Calculated properties

Crystal; Symmetry; System; Functional; Remark; Result
hexagonal GaN; -; Cu-for-Ga substitution (Cu_{Ga}), charge +1, spin 3/2, about C3v symmetry, nucleus: Ga with 4 N at 1.93 to 1.97 Å, 3.2 Å from the atom with the most spin, mean of 9 alike; HSE; -; "e²qQ/h for ⁶⁹Ga 10.4 MHz; asymmetry parameter η 0.35; integrated spin magnetization in the atom's Voronoi volume 0.000 electrons; site-projected net spin of s character (PAW sphere) -0.004 electrons; p-orbital spin population in the atom's PAW sphere -0.001 electrons; atomic d spin population ρ_d (PAW sphere) 0.007 electrons"
beta-Ga2O3; C2/m; Al-for-Ga substitution complexed with an O interstitial (Al_{Ga}–O_{i}), charge -1, spin 1/2, on the Ga site with 6 O at a mean 2.00 Å, about C1 symmetry, nucleus: Ga with 5 O at 1.87 to 2.00 Å, 2.0 Å from the atom with the most spin; r2SCAN on HSE06 geometries; this charge is never the stable one; "e²qQ/h for ⁶⁹Ga -17.0 MHz; integrated spin magnetization in the atom's Voronoi volume -0.009 electrons"